First-principles data

formula; space group; system; method; remark; result
Zn2Pd2La4BC; I4/mmm; -; optB88-vdW; -; density of states N(E) averaged over approximately EF ± 0.2 eV 0.684 states/eV per atom
Rh4Ta3Hf; Cm; biaxial ε∥ = +0.8%, (001) plane; vdW-DF3-opt2; -; density of states N(E) averaged over approximately EF ± 0.2 eV 0.800 states/eV per atom
Ca2Sb; P4/nmm; -; GGA-PBEsol; -; "density of states N(E) averaged over approximately EF ± 0.2 eV 1.125 states/eV per atom; directionally averaged bare plasma frequency 1.946 eV; unscreened plasma energy in the basal plane 2.078 eV; Drude plasma energy ħω_p along the c axis 1.651 eV; product of resistivity and electron mean free path, averaged over directions 21.04 10⁻¹⁶ Ω m²; ab-plane ρ × λ 18.06 10⁻¹⁶ Ω m²"
GaPdSc; P-6m2; -; r²SCAN; -; "density of states N(E) averaged over approximately EF ± 0.2 eV 0.534 states/eV per atom; average Fermi velocity 4.794 10⁵ m/s; directionally averaged bare plasma frequency 4.697 eV; unscreened plasma energy in the basal plane 4.300 eV; Drude plasma energy ħω_p along the c axis 5.404 eV; product of resistivity and electron mean free path, averaged over directions 12.49 10⁻¹⁶ Ω m²"
RuPt; P4/mmm; -; vdW-DF-cx; -; "density of states N(E) averaged over approximately EF ± 0.2 eV 1.377 states/eV per atom; average Fermi velocity 4.736 10⁵ m/s"
HfS; P63/mmc; constrained to the TiS lattice; HSE; -; "density of states N(E) averaged over approximately EF ± 0.2 eV 0.286 states/eV per atom; average Fermi velocity 5.178 10⁵ m/s"
Pt2NbSe4Te2; C2/m; constrained to the VPt2Se4Te2 lattice; rVV10; -; density of states N(E) averaged over approximately EF ± 0.2 eV 0.818 states/eV per atom
NbZrGe2Sb2; P4mm; biaxial ε∥ = -3%, (001) plane; HSE; -; "density of states N(E) averaged over approximately EF ± 0.2 eV 0.197 states/eV per atom; energy relative to the unstrained structure 30.28 meV/atom; average in-plane stress (tensile positive) -8.507 GPa"
Ir2PtNi; I-4m2; +1.5% biaxial strain in the (001) plane; HSEsol; -; "density of states N(E) averaged over approximately EF ± 0.2 eV 0.866 states/eV per atom; average Fermi velocity 4.450 10⁵ m/s; energy relative to the unstrained structure 9.907 meV/atom; average in-plane stress (tensile positive) 7.645 GPa"
SnSc4O2Se; P-6m2; -; HSE; -; density of states N(E) averaged over approximately EF ± 0.2 eV 0.320 states/eV per atom
SnW2P; P4mm; -; HSE; -; "density of states N(E) averaged over approximately EF ± 0.2 eV 0.421 states/eV per atom; average Fermi velocity 5.017 10⁵ m/s; GH 122.0 GPa; isotropic Young's modulus in the Voigt–Reuss–Hill (VRH) scheme 298.9 GPa; C11 327.0 GPa; C12 128.0 GPa"
ZnSe; P63/mmc; -; rSCAN; -; "density of states N(E) averaged over approximately EF ± 0.2 eV 0.080 states/eV per atom; energy relative to zinc blende 339.8 meV/atom"
HfBaP2; R-3m; -; GGA-PBEsol; -; "density of states N(E) averaged over approximately EF ± 0.2 eV 0.192 states/eV per atom; average Fermi velocity 5.635 10⁵ m/s"
NiPt2Mo; P4/mmm; -; OFR2; -; "density of states N(E) averaged over approximately EF ± 0.2 eV 1.051 states/eV per atom; average Fermi velocity 3.998 10⁵ m/s"
FeRhSi2; P4/mmm; on the lattice of FeCoSi2; r²SCAN+SOC; -; "density of states N(E) averaged over approximately EF ± 0.2 eV 0.340 states/eV per atom; largest on-site spin moment 1.038 Bohr magnetons; max. abs. orbital moment on a single atom 0.007 Bohr magnetons"
ZrVRu2; P4/mmm; -; GGA-PBEsol; -; "density of states N(E) averaged over approximately EF ± 0.2 eV 1.159 states/eV per atom; average Fermi velocity 2.866 10⁵ m/s; degree of spin polarisation around EF 45.52 %; GH 84.45 GPa; isotropic Young's modulus in the Voigt–Reuss–Hill (VRH) scheme 224.8 GPa; C11 330.2 GPa"
Nb4W; I4/m; +1.5% biaxial strain in the (001) plane; r²SCAN; -; "density of states N(E) averaged over approximately EF ± 0.2 eV 1.136 states/eV per atom; energy relative to the unstrained structure 5.091 meV/atom; average in-plane stress (tensile positive) 2.795 GPa"
SrZn5; P6/mmm; -; AM05; doubtful; density of states N(E) averaged over approximately EF ± 0.2 eV 0.347 states/eV per atom
Mn3CrMo2; R-3m; biaxial ε∥ = -0.5%, (0001) plane; r²SCAN; -; "density of states N(E) averaged over approximately EF ± 0.2 eV 1.372 states/eV per atom; energy relative to the unstrained structure 0.769 meV/atom; average in-plane stress (tensile positive) -2.301 GPa"
hcp Au; P63/mmc; under uniaxial strain of -1% in the [11-20] direction; HSE; -; "density of states N(E) averaged over approximately EF ± 0.2 eV 0.263 states/eV per atom; average Fermi velocity 14.31 10⁵ m/s"
NiNb2; Fmmm; -; HSEsol; -; "density of states N(E) averaged over approximately EF ± 0.2 eV 0.596 states/eV per atom; average Fermi velocity 5.681 10⁵ m/s"
Ru2Ni; P-3m1; constrained to the NiCu2 lattice; HSEsol; -; "density of states N(E) averaged over approximately EF ± 0.2 eV 0.931 states/eV per atom; average Fermi velocity 5.340 10⁵ m/s"
Rh2Sc3; P-3m1; constrained to the Sc3Pt2 lattice; GGA-PBEsol; -; "density of states N(E) averaged over approximately EF ± 0.2 eV 0.767 states/eV per atom; directionally averaged bare plasma frequency 3.703 eV; unscreened plasma energy in the basal plane 3.350 eV; Drude plasma energy ħω_p along the c axis 4.323 eV; product of resistivity and electron mean free path, averaged over directions 14.41 10⁻¹⁶ Ω m²; ab-plane ρ × λ 18.23 10⁻¹⁶ Ω m²"
Zn2MgSrGe2; P-3m1; biaxial ε∥ = -1.6%, (0001) plane; SOGGA; -; "density of states N(E) averaged over approximately EF ± 0.2 eV 0.194 states/eV per atom; energy relative to the unstrained structure 4.465 meV/atom; average in-plane stress (tensile positive) -2.494 GPa"